DFT results

Nd3FeO6 in Cmc21; r²SCAN+U fit to orders, mean field; Curie temperature TC in the mean-field approximation (energy-mapping method): 18 K
B2CrFeO6 in R-3, transition: Curie; r²SCAN+U fit to orders, mean field; Curie temperature TC in the mean-field approximation (energy-mapping method): 230 K
KMn3O4 in I-4, transition: Curie; r²SCAN+U fit to orders, mean field; Curie temperature TC in the mean-field approximation (energy-mapping method): 271 K
NiCrO(PO4) in C2/c, transition: Curie; r²SCAN+U fit to orders, mean field; Curie temperature TC in the mean-field approximation (energy-mapping method): 73 K
Fe2O4Zn in R3m, transition: Curie; r²SCAN+U fit to orders, mean field; Curie temperature TC in the mean-field approximation (energy-mapping method): 541 K
LuO3Ti in Pnma; r²SCAN fit to orders, mean field; Curie temperature TC in the mean-field approximation (energy-mapping method): 202 K
CrMn3O6 in Ia-3, transition: Curie; r²SCAN+U fit to orders; Curie temperature TC in the mean-field approximation (energy-mapping method): 207 K; paramagnetic Curie temperature θp by total-energy mapping of magnetic orders: 167 K; magnon bandwidth from energy mapping: 70 meV; Dsw (energy-mapping method): 17 meV Å²
CaMnO6Tc2 in R3, transition: Curie; r²SCAN+U fit to orders; Curie temperature TC in the mean-field approximation (energy-mapping method): 849 K; paramagnetic Curie temperature θp by total-energy mapping of magnetic orders: -655 K; magnon bandwidth from energy mapping: 175 meV; Dsw (energy-mapping method): 370 meV Å²
Cr2MoO8V in Cm; r²SCAN+U fit to orders, mean field; Curie temperature TC in the mean-field approximation (energy-mapping method): 188 K
CrNbVO6 in P42nm, transition: Curie; r²SCAN fit to orders, mean field; Curie temperature TC in the mean-field approximation (energy-mapping method): 198 K
Cr3V16O18F2 in P-1, transition: Curie; r²SCAN+U fit to orders; Curie temperature TC in the mean-field approximation (energy-mapping method): 1007 K; paramagnetic Curie temperature θp by total-energy mapping of magnetic orders: -1753 K; magnon bandwidth from energy mapping: 253 meV
CrO8RbS2 in P-3; r²SCAN+U fit to orders, mean field; Curie temperature TC in the mean-field approximation (energy-mapping method): 8 K
CrO8SbV2 in C2/m, transition: Curie; r²SCAN+U fit to orders, mean field; Curie temperature TC in the mean-field approximation (energy-mapping method): 171 K
Ac2MnNiO6 in P-3m1; r²SCAN+U fit to orders, mean field; Curie temperature TC in the mean-field approximation (energy-mapping method): 462 K
Rb2FeF6 in I4/mmm; r²SCAN+U fit to orders, mean field; Curie temperature TC in the mean-field approximation (energy-mapping method): 4 K
double perovskite CoLa2MnO6 in P2_1/c, transition: Curie; r²SCAN+U fit to orders, mean field; Curie temperature TC in the mean-field approximation (energy-mapping method): 380 K